Crystal	Case	Functional	Remark	⁶⁷Zn quadrupole coupling constant (C_Q) [MHz]
amorphous gallium zinc oxide with an atomic Ga:Zn ratio of 1:5	Zn atom (bonded to 4 O; 3.50 Å from the defect) at interstitial H (charge +1; as a hydroxyl; nearest metals Zn at 2.3 Å, Zn at 2.5 Å, Zn at 2.5 Å, Zn at 2.6 Å and Zn at 2.7 Å)	LAK on r2SCAN geometries	such values missed their lab check; a learned potential made the glass	-21.6